First-principles data

Task: estimate the r²SCAN with semicore states result for an O atom (bonded to 1 In and 2 Ga at 1.86 to 2.20 Å) in amorphous multicomponent oxide with In, Ga and Zn cations in a mole ratio of 2:3:1 (defect-free, quenched sample 6) (remark: such values missed their lab check; a learned potential made the glass).
Answer: quadrupole coupling C_Q of ¹⁷O 5.86 MHz

Q: What does hybrid DFT (HSE06) give for an O vacancy in amorphous In-Ga-Mg oxide (In:Ga:Mg = 1:1:1) (mean over sites) (remark: a learned potential made the glass; not checked against measurements)?
A: The lowest single-hop barrier (charge +2, the vacancy moves) is 0.63 eV.